Calculated properties

Hf2 In2 O7 (C2/m) / GGA-PBEsol / mean bond length at the In site for 6-fold coordination: 2.211 Å
Al1 In1 N4 Sc2 (Cm) / GGA-PBEsol / mean bond length at the In site for 6-fold coordination: 2.289 Å / mean bond length at the Al site for 6-fold coordination: 2.126 Å
Sc4AlInN6 (Cm) / GGA-PBEsol / mean bond length at the In site for 6-fold coordination: 2.289 Å / mean bond length at the Al site for 6-fold coordination: 2.148 Å